Calculated properties

- InGaSSe2 (#9): PBEsol (remark: doubtful) average high-frequency dielectric constant 7.646, orientationally averaged refractive index in the long-wavelength limit 2.765
- potassium tantalate (KTaO3) (#221), +5.4% shear strain between [001] and [110]: LDA average high-frequency dielectric constant 5.551, orientationally averaged refractive index in the long-wavelength limit 2.356 [lab value: unstrained KTaO3 (Pm-3m): electronic permittivity 4.592; unstrained KTaO3 (cubic perovskite, Pm-3m): refractive index 2.24 (at 633 nm, 298 K)]